According to GGA-PBE, hexagonal-diamond germanium (+3.6% shear deformation between [11-20] and [0001]) has a calculated bandgap of 0.00 eV.